DFT results

crystal	symmetry	method	remark	E_mix (ref. Nb₅Pt and Ta₅Pt, both Cmmm) [meV/atom]
Ta₂Nb₃Pt	Cmmm, #65	r2SCAN	doubtful: the cell and its end members may not have kept one structure	18.27